Calculated properties

Calculations on an ordered monolayer of the thiol C2H6S (R-SH → RS* + ½ H2, R = ethyl) on bare (111)-oriented copper surface (surface density 3.64 molecules per nm², 1 in each cell) with r2SCAN+rVV10 on rev-vdW-DF2 geometries (remark: this kind of calculation missed its lab check; without the metal adatoms that real thiolates bind; such changes were mostly too negative) yield a coating-induced work function change of -1.15 eV.
Calculations on an ordered monolayer of the carboxylic acid C13H10O2 (R-COOH → RCOO* + ½ H2, R = biphenyl-4-yl) on bare (110)-oriented tungsten surface (surface density 4.04 molecules per nm², 2 in each cell) with BEEF-vdW on rev-vdW-DF2 geometries (remark: this kind of calculation missed its lab check; such changes were mostly too negative) yield a coating-induced work function change of -1.79 eV.
Calculations on an ordered monolayer of the amine C10H6F17N (R-NH2 → RNH2*, R = 1H,1H,2H,2H-perfluorodecyl) on adsorbate-free α-Al₂O₃(0001) (surface density 2.56 molecules per nm², 1 in each cell) with r2SCAN+rVV10 on rev-vdW-DF2 geometries (remark: this kind of calculation missed its lab check; such changes were mostly too negative) yield a work function shift relative to the uncoated surface, from the vacuum potential step in the absence of band bending of -2.03 eV.
Calculations on an ordered monolayer of the amine C6H7N (R-NH2 → RNH2*, R = phenyl) on bare anatase TiO₂(101) slab (surface density 5.17 molecules per nm², 2 in each cell) with optB88-vdW on rev-vdW-DF2 geometries (remark: this kind of calculation missed its lab check; such changes were mostly too negative) yield a work function shift relative to the uncoated surface, from the vacuum potential step in the absence of band bending of -2.35 eV.
With BEEF-vdW on rev-vdW-DF2 geometries, we obtain for an ordered monolayer of the alcohol C8H18O (R-OH → RO* + ½ H2, R = octyl) on bare Co(0001) (3.81 molecules per nm², 1 per cell) (remark: this kind of calculation missed its lab check; such changes were mostly too negative) a coating-induced work function change of -1.69 eV.
Calculations on an ordered monolayer of the thiol C6H6S (R-SH → RS* + ½ H2, R = phenyl) on bare TiN(100) surface (surface density 4.48 molecules per nm², 2 in each cell) with rev-vdW-DF2 (remark: this kind of calculation missed its lab check; such changes were mostly too negative) yield a coating-induced work function change of 0.59 eV.
Calculations on an ordered monolayer of the carboxylic acid C13H26O2 (R-COOH → RCOO* + H*, R = dodecyl, H* on a surface anion) on bare monoclinic WO₃(001) substrate (surface density 1.84 molecules per nm², 1 in each cell) with rev-vdW-DF2 (remark: this kind of calculation missed its lab check; such changes were mostly too negative; protons moved, so the layer isn't quite the equation's product) yield a work function shift relative to the uncoated surface, from the vacuum potential step in the absence of band bending of -1.28 eV.
With rev-vdW-DF2, we obtain for an ordered monolayer of the alcohol C4H10O (R-OH → RO* + H*, R = butyl, H* on a surface anion) on bare monoclinic HfO₂(001) substrate (surface density 3.79 molecules per nm², 1 in each cell) (remark: this kind of calculation missed its lab check; such changes were mostly too negative) a work function shift relative to the uncoated surface, from the vacuum potential step in the absence of band bending of -1.48 eV.
Calculations on an ordered monolayer of the phosphonic acid C12H11O3P (R-PO(OH)2 → RPO3H* + ½ H2, R = biphenyl-4-yl) on bare (110)-oriented molybdenum surface (surface density 3.58 molecules per nm², 1 in each cell) with r2SCAN+rVV10 on rev-vdW-DF2 geometries (remark: this kind of calculation missed its lab check; such changes were mostly too negative) yield a coating-induced work function change of -1.96 eV.